{"compound": "InGa2Al2SbAs4", "space_group": "Cm", "method": "PBE", "density [g/cm³]": 4.659, "mean distance to the nearest neighbour [Å]": 2.521, "lattice constant a [Å]": 13.90, "lattice constant b [Å]": 4.195, "lattice constant c [Å]": 10.26, "β of the conventional cell [°]": 119.6}